Task: estimate the r²SCAN+rVV10 result for amorphous Ge16As21Sb24Se39 (remark: a learned potential made the glass).
Answer: density 4.998 g/cm³, Young's modulus 24.000 GPa, mean coordination 2.853, mean bond length 2.555 Å and formation energy -0.069 eV/atom

Q: What does HSE06 hybrid DFT give for Eu on Al's site in amorphous Al3O3N (remark: this method missed its lab check in oxides; a learned potential made the glass)?
A: The standard deviation over sites of the vertical level above valence band (charge 0 to -1) is 0.52 eV and the standard deviation over sites of the vertical level above valence band (charge -1 to 0) is 0.46 eV.

Task: estimate the r²SCAN with HSE06's shift result for amorphous Ge16Ga5Se79 (remark: a learned potential made the glass).
Answer: refractive index at 1550 nm 2.530

Task: estimate the r2SCAN meta-GGA result for amorphous 76.5SiO2·20.4Al2O3·3.1La2O3 (remark: a learned potential made the glass).
Answer: theoretical gap with tail states 4.235 eV